Computed values

formula	system	method	remark	IR band intensity per simulation cell (electric field along the surface normal) [km/mol]
H-terminated Si(100)-(2×1) (one H per dimer atom)	band of the antisymmetric deformation of CH3 bonded to Al (4 modes per cell) at the reacting site after the step Si-H* + AlMe3 → Si-AlMe2* + CH4, computational cell 1.2 nm² in area	rev-vdW-DF2	not checked against measurements; the product may have lower forms	4.6
alpha-cristobalite SiO2 (101) surface carrying 4.9 × 10¹⁴ single silanols/cm²	band of the symmetric C-H stretch of CH2 bonded to C and N (the higher in wavenumber of 2 such; one mode per cell) at the reacting site after the step O-H* + Hf(NEtMe)4 → O-Hf(NEtMe)3* + HNEtMe, computational cell 1.6 nm² in area	rev-vdW-DF2	not checked against measurements; the product may have lower forms	20
β-Si3N4(0001) covered with NH2 (6.0 nm⁻²) and NH (6.0 nm⁻²)	band of the free N-H stretch of hydrogen-bonded NH2 bonded to Hf and Si (one mode per cell) at the reacting site after the step N-HfCl3* + NH3 → N-HfCl2(NH2)* + HCl (earlier: HfCl4 binds at N-H and loses Cl as HCl), computational cell 1.5 nm² in area	rev-vdW-DF2	not checked against measurements; the product may have lower forms	10